Simulation summary

r2SCAN predicts that the (100) surface of TiWO₄ (P2₁2₁2) (film thickness 7.0 Å) has a surface energy of 1.47 J/m².